DFT results

Within HSE06, a substitutional As impurity at the Ge site (next to 2 Ge, 4 Hf and 3 Zr) in HfZrGe₂ (Pmc2₁) (sublattice concentration 1/16) (remark: doubtful: it includes the strain energy of another functional's geometry) is found to have an energy of substitution of 0.0 eV.

A substitutional Rh impurity at the Al site in CaTi2O4-type MgAl₂O₄ (sublattice concentration 1/12) was studied in r2SCAN+D3(BJ) (remark: doubtful: it includes the strain energy of another functional's geometry), where its energy of substitution equals 6.5 eV.

A substitutional Pd impurity at the Rh site in Mg₂RhSn (P6₃/mmc) (sublattice concentration 1/8) was studied in r2SCAN+rVV10, where its energy of substitution equals -0.1 eV.

A substitutional As impurity at the P site in IrPTe (Pbca) (sublattice concentration 1/8) was studied in r2SCAN+rVV10, where its energy of substitution equals 0.3 eV.

Within r2SCAN, a substitutional Sb impurity at the Se site (site 1 of 2) in Ag₂Ga₂Se₃Te (C2) (sublattice concentration 1/12) is found to have an energy of substitution of 1.7 eV.

A substitutional Ba impurity at the Rb site in RbICl (P1̄) (sublattice concentration 1/10) was studied in PET-OMat-S (machine-learned potential), where its energy of substitution equals -2.0 eV.

Within r2SCAN+D3(BJ)-ATM, a substitutional As impurity at the S site in KInS (Cmcm) (sublattice concentration 1/12) (remark: doubtful) is found to have an energy of substitution of 2.2 eV.

Within LDA, a substitutional As impurity at the Ge site (9-fold site) in Sc₃Ni₄Ge₄ (Immm) (sublattice concentration 1/12) (remark: doubtful: it includes the strain energy of another functional's geometry) is found to have an energy of substitution of -0.7 eV.

A substitutional I impurity at the Te site (site 3 of 4) in Mg₃Zn₅Se₄Te₄ (Pm) (sublattice concentration 1/8) was studied in MACE-MPA-0+D3(BJ) (machine-learned potential), where its energy of substitution equals -0.3 eV.

Within OFR2, a substitutional W impurity at the Mo site in Ta₂Mo (C2/m) (sublattice concentration 1/12) (remark: doubtful: it includes the strain energy of another functional's geometry) is found to have an energy of substitution of 0.2 eV.

A substitutional Bi impurity at the Se site in NbW₃S₆Se₂ (Imm2) (sublattice concentration 1/4) was studied in r2SCAN+D3(BJ)-ATM+SOC (remark: doubtful: it includes the strain energy of another functional's geometry), where its energy of substitution equals 2.2 eV.

Within PBEsol, a substitutional B impurity at the Zn site (site 2 of 4) in HgZn₄Te₅ (Cm) (sublattice concentration 1/12) (remark: doubtful) is found to have an energy of substitution of 3.4 eV.

A substitutional Ni impurity at the Cu site (site 1 of 4) in PdAu₂Cu₄Sn₅ (P3m1) (sublattice concentration 1/12) was studied in HSE06 (remark: doubtful), where its energy of substitution equals -0.6 eV.

Within LDA, a substitutional In impurity at the Ge site in KGeH₃ (P2₁/m) (sublattice concentration 1/6) (remark: doubtful: it includes the strain energy of another functional's geometry) is found to have an energy of substitution of 1.3 eV.

A substitutional Fe impurity at the Rh site in ScRhPtSn (I4̄m2) (sublattice concentration 1/8) was studied in PBEsol, where its energy of substitution equals 1.4 eV.

I substituting for Te (site 3 of 3) in CdZn3SeTe3 (R3m) (1 in 12) was studied in PBEsol, where its energy of substitution equals 1.0 eV.